DFT results

Fe2Pt2PdNi3 (space group Pmm2)
functional: PBEsol
longest distance from Ni to its first shell of neighbours: 2.678 Å

Zn₇Co₂MnO₁₀ (space group No. 156)
functional: PBE+U
volume: 12.6 Å³/atom